Calculated properties

Crystal, Space group, Case, Theory, Remark, Result
Al, Fm-3m, "freestanding 0.87-nm-diameter nanowire oriented along the [100] direction, 15 atoms per unit cell", r2SCAN meta-GGA, not checked against measurements, excess energy with respect to bulk at 0 K 0.576 eV/atom; excess energy per unit nominal surface area at 0 K 1.27 J/m²
an extra La atom in amorphous SiOₓ with x = 1.5, -, "charge +1, mean over cells", r2SCAN meta-GGA, the glass is a bond-switching model, total spin magnetic moment at the top of the migration barrier 0 μ_B; La nearest-neighbor distance at the top of the migration barrier 1.96 angstrom; E_strain of the glass (transition state of migration) 7.25 eV
C interstitial near SiO2 on polar-face 4H-SiC, -, "0.5 Å deep in the 4H-SiC from interface 1, Si face (0001) in contact with SiO2, bonds to 2 C + 1 Si in charge state +2, to 1 C + 3 Si in charge state -2", r2SCAN meta-GGA, one site in one model; a lower state of another sort isn't counted; its depth differs with its charge; the same calculation in HSE06 missed its lab check, effective correlation energy U_eff at charge state -1 0.81 eV
gas-phase ion-pair dissociation e⁻ + CuFCl → CuCl⁺ + F⁻ + e⁻, -, -, PBE0-D3(BJ)//ωB97X-D3(BJ), not checked against measurements, "Eth (thermochemical, 0 K) 10.07 eV"
"initially bare Pt(111), after adsorbing 15.0 Cl per nm²", -, "reaction 1/2 Cl2(g) → Cl(surface), 0.80 nm² cell", r2SCAN+rVV10, "this method missed its lab check; a rebuilt layer, which a real surface needn't reach; r2SCAN+rVV10's magnetism here may be an artefact", "average reaction energy from zero to this coverage -1.17 eV; incremental reaction energy, averaged from 11.2 per nm² up to this coverage -0.74 eV"
amorphous InGaZnO4 cooled from the melt at 3 K/ps, -, "O atom (bonded to 1 Ga and 3 Zn; 3.31 Å from the defect) at an O vacancy holding one H (charge -1; as H on metal; the missing O was bonded to 2 Ga and 1 Zn; nearest metals Zn at 1.4 Å, Ga at 1.4 Å, Ga at 2.0 Å, Zn at 3.4 Å and Zn at 3.7 Å)", r2SCAN meta-GGA, "such values missed their lab check; a learned potential made the glass; it may ionize in a larger cell; metals trap two of the electrons, and in HSE06 such forms are almost never as stable as charge +1", C_Q (e²qQ/h) of ¹⁷O -2.78 MHz; quadrupolar asymmetry 0.52
RuAl, Pm-3m, "[010]-oriented step edge on the aluminum-terminated (100) face, unreconstructed, one layer high, from the vicinal (301) surface with terraces 8.9 Å wide, second lowest-energy edge termination in PBEsol at midway chemical potentials, whose least coordinated atom is Al with 8 neighbours, with 0.5 fewer Al atoms per period than the crystal and its terraces would have, for the Al atom with 8 neighbours within 3.09 Å", DFT (PBEsol), -, outward displacement from the bulk position normal to the vicinal surface -0.16 angstrom; average bond length change relative to bulk -2.3 %
the gas-phase dissociation GeOCl2⁻ → GeCl2⁻ + O, -, -, ωB97M-V//ωB97X-D3(BJ), not checked against measurements, 0 K dissociation energy 4.33 eV
gas-phase reaction Nb(NtBu)I3 → Nb(NtBu)I2 + I, -, -, a collision-limit estimate on ωB97M(2)//PBE0-D3(BJ), not checked against measurements, "upper-bound log10 k(p→∞) at 200 °C, with k in s⁻¹ -16.3; upper-bound log10 k(p→∞) at 300 °C, with k in s⁻¹ -10.2; upper-bound log10 k(p→∞) at 400 °C, with k in s⁻¹ -6.0"
bond cleavage in NH3* to yield NH2* and H* on Ru(0001) with an acetylacetonate adlayer of 2.5 ligands nm⁻², -, "1.59 nm² cell, acac: acetylacetonate", r2SCAN+rVV10//rev-vdW-DF2, "the same calculation in rev-vdW-DF2 missed its lab check on clean surfaces' barriers; the barrier may be too high, as the path starts above the reactants' lowest state", activation energy from the adsorbed reactant 1.68 eV; activation energy of the reverse reaction from the separately adsorbed products 1.72 eV; apparent activation energy relative to the gas-phase reactant 0.19 eV
WZ AlN(0001) between (0001)-oriented ruthenium plates with no voltage across them, -, "6 cation planes thick, hcp Ru strained to fit the film, abrupt single-domain model, planes counted from the interface that the polarization points away from", r2SCAN+rVV10, not checked against measurements, Fermi-level density of states of cation layer 1 0.0067 per eV per cation; Fermi-level density of states of cation layer 2 0.00061 per eV per cation; Fermi-level density of states of cation layer 3 8.6e-05 per eV per cation; Fermi-level density of states of cation layer 4 0.00036 per eV per cation; Fermi-level density of states of cation layer 5 0.0035 per eV per cation; Fermi-level density of states of cation layer 6 0.010 per eV per cation
gaseous PS, -, name: phosphorus monosulfide, ωB97M-V without VV10//ωB97X-D3(BJ), not checked against measurements, electronic contribution to the mean static polarizability 6.79 Å3
the reaction SiBr2Cl2* → SiBrCl2* + Br* on Si-terminated C49-TiSi2(021) (axes a < c < b), -, -, RPBE//rev-vdW-DF2, not checked against measurements, reaction energy with each species adsorbed separately -0.78 eV
wurtzite AlN with Gd on 16.7% of the cation sites, -, "(0001) film at -2% biaxial strain, one quasi-random Al40Gd8N48 cell, uniform polarization reversal through the layered hexagonal structure", DFT (PBEsol), -, switched charge density along c divided by two (Ps) 130.7 μC/cm2
ScSi, Cmcm, Sc vacancy, r2SCAN + dilute-defect thermodynamics, not checked against measurements, effective defect formation energy in the stoichiometric compound at low temperature 2.12 eV
single Rh atom on freestanding 1H-WS2 monolayer with two adjacent S vacancies in the top S layer, -, "adsorbed from above, 79-atom sheet supercell", r2SCAN+rVV10, -, highest occupied eigenvalue aligned to the electrostatic vacuum potential on the atom's side -5.52 eV; lowest unoccupied molecular orbital (LUMO) energy with respect to the vacuum on the atom's side of the sheet -4.95 eV
gas-phase electron-impact dissociative ionization In(OH2) + e⁻ → H2O⁺ + In + 2e⁻, -, -, PBE0-D3(BJ)//ωB97X-D3(BJ), not checked against measurements, "Eth (thermochemical, 0 K) 12.54 eV"
amorphous InGaO_x (In/Ga = 3/1), -, "In atom (bonded to 6 O; 3.89 Å from the defect) at an O vacancy holding one H (charge -1; as H on metal; the missing O was bonded to 2 In and 2 Ga; nearest metals Ga at 2.0 Å, In at 2.2 Å, In at 2.4 Å, Ga at 2.5 Å and Ga at 3.3 Å)", HSE06 on r2SCAN geometries, "such values missed their lab check, which had only other elements; a learned potential made the glass; it may ionize in a larger cell; metals trap two of the electrons, and in HSE06 such forms are almost never as stable as charge +1; includes a lasting rearrangement of the glass", C_Q(¹¹⁵In) 140 MHz
ferromagnetic Ni(111) with one Ni atom at a depth of 4.0 Å replaced by Ge, -, -, BEEF-vdW on rescaled rev-vdW-DF2 geometries, the same calculation in rev-vdW-DF2 missed its lab check on pure metals, "E_sub (Ge from Ge(s), Ni to FM Ni(s)) -0.77 eV"
bare (0001)-oriented α-Al2O3 substrate, -, "ordered monolayer of the amine C18H39N (R-NH2 → RNH2*, R = octadecyl), coverage 5.11 molecules nm⁻², 1 per surface cell", rev-vdW-DF2, this kind of calculation missed its lab check; such changes were mostly too negative, "ΔWF upon coating (vacuum-level offset, band bending not included) -3.62 eV"
amorphous SiO2 with 4.1 OH/nm², -, "reaction O-H* + HfCp(NMe2)3 → O-Hf(C5H5)(NMe2)2* + HNMe2 (HfCp(NMe2)3 = (cyclopentadienyl)tris(dimethylamido)hafnium) at a full inhibitor layer of 1,3-dimethylimidazol-2-ylidene (bound by IMe + H* → C5H9N2*; 0.7 per nm²), 1.45 nm² slab cell, gas phase at 10 Pa", transition-state theory on optB88-vdW//r2SCAN+rVV10, not checked against measurements; an unconfirmed saddle; one patch of a glass that a learned potential made; the separated products may be too high; the slab has a lower form; with estimated vibrations, "common logarithm of the net per-site reaction rate in s⁻¹ at 150 °C, competition from other reactions ignored 4.1; common logarithm of the net per-site reaction rate in s⁻¹ at 250 °C, competition from other reactions ignored 4.1; common logarithm of the net per-site reaction rate in s⁻¹ at 350 °C, competition from other reactions ignored 4.0"
an adlayer of atomic P on Rh(211), -, 1.07 nm² cell, rev-vdW-DF2, -, "work function at a coverage of 7.5 per nm² 5.27 eV; q_Bader per adsorbate (average, 7.5 nm⁻²) 0.10 e; work function at a coverage of 9.4 per nm² 5.22 eV; q_Bader per adsorbate (average, 9.4 nm⁻²) 0.11 e; work function at a coverage of 11.2 per nm² 5.15 eV; q_Bader per adsorbate (average, 11.2 nm⁻²) 0.09 e"
hydroxylated (-111) surface of monoclinic HfO2 with 2.3 terminal and 2.3 bridging OH groups per nm², -, "I atom (in HfI3; bonded to Hf) of the adsorbed product of the step O-H* + HfI4 → O-HfI3* + HI, coverage 0.76 × 10¹⁴ cm⁻²", r2SCAN+rVV10, the product may have lower forms, bond distance R(I–Hf) 2.73 angstrom; vertical distance above the highest heavy atom of the adsorbate-free surface 3.0 angstrom
"amorphous WO3, OH coverage 4.1 nm⁻² (native WOx model)", -, "reaction O-H* + HfCp(NMe2)3 → O-Hf(C5H5)(NMe2)2* + HNMe2 (HfCp(NMe2)3 = (cyclopentadienyl)tris(dimethylamido)hafnium), lateral cell area: 1.46 nm²", rev-vdW-DF2//r2SCAN+rVV10, not checked against measurements; one patch of a glass that a learned potential made, "reaction energy with the products still adsorbed, referenced to the separated reactants -2.15 eV; reaction energy from the separated reactants to the separated products -1.37 eV; by-product desorption energy 0.78 eV"
a-InGaZnO (In:Ga:Zn = 3:1:2), -, "O atom (bonded to 1 In and 3 Zn; 3.06 Å from the defect) at an O vacancy (charge 0; the missing O was bonded to 2 In, 1 Ga and 1 Zn; nearest metals Ga at 1.5 Å, In at 1.9 Å, Zn at 2.0 Å, In at 2.6 Å and Ga at 3.0 Å)", r2SCAN meta-GGA, such values missed their lab check; a learned potential made the glass, C_Q (e²qQ/h) of ¹⁷O -2.93 MHz; quadrupolar asymmetry 0.78
amorphous In-Zn oxide (In:Zn = 5:1), -, "O atom (bonded to 3 In and 1 Zn at 2.04 to 2.18 Å), defect-free, quenched sample 1", r2SCAN meta-GGA, "such values missed their lab check; a learned potential made the glass; the sign means little, as η is near 1", C_Q (e²qQ/h) of ¹⁷O 0.93 MHz; quadrupolar asymmetry 0.95
CH3C on the Co/Si-terminated (100) surface of CoSi, -, -, r2SCAN+rVV10//rev-vdW-DF2, the same calculation in rev-vdW-DF2 missed its lab check; the slab's lower magnetic state isn't used, energy of formation from CH4(g) and H2(g) 1.88 eV
amorphous In-Ga-Zn oxide (In:Ga:Zn = 5:1:6), -, "O atom (bonded to 2 In, 1 Ga and 1 Zn; 2.56 Å from the defect) at an O vacancy holding one H (charge +1; as H on metal; the missing O was bonded to 1 In, 1 Ga and 2 Zn; nearest metals Ga at 1.8 Å, Zn at 2.0 Å, In at 2.1 Å, Zn at 2.7 Å and Zn at 3.0 Å)", r2SCAN meta-GGA, "not checked against measurements; a learned potential made the glass; without the cell's charged background, about 0.2 eV higher per unit of positive charge; with the core hole its sign may differ", initial-state chemical shift of the O 1s binding energy from its mean in the defect-free film 0.41 eV; initial-state O 1s core-level shift (CLS) from the same atom's binding energy in the pristine structure 0.35 eV
one Fe atom on free-standing monolayer 1H-WSe2 with one Se vacancy in the upper face, -, -, r2SCAN+rVV10, not checked against measurements; assumes that the spin changes freely, "Ea for penetration of the sheet from above, from the landing site 3.07 eV; penetration barrier from below, relative to the landing site 0.75 eV"
polar orthorhombic (Pca21) ZrO2 with Er on 6.25% of the cation sites and compensating vacancies on 1.56% of the O sites, -, "(111) film at -2% biaxial strain, one quasi-random Zr30Er2O63 cell", r2SCAN+rVV10, -, mean net Bader charge of Er 2.19 e; mean net Bader charge of Zr 2.68 e; mean net Bader charge of O -1.35 e
"Hf0.5Zr0.5O2:Lu (Pca2₁, 18.8% cation-site substitution, 4.69% of O sites vacant for charge balance)", -, "0 GPa, Hf13Zr13Lu6O61 quasirandom supercell, single configuration, single domain, 1-axis on the long axis, 3-axis on the polarization vector as defined from cubic fluorite", r2SCAN+rVV10, the polar phase is strongly distorted, e33^clamped-ion 0.41 C/m2; ionic contribution to the piezoelectric coefficient e33 -0.86 C/m2; clamped-ion C33 426 GPa
gaseous Se(NMe2)2, -, name: bis(dimethylamido)selenium, ωB97M-V//ωB97X-D3(BJ), -, "ΔE_relax (cation, neutral geometry → cation geometry) -0.82 eV"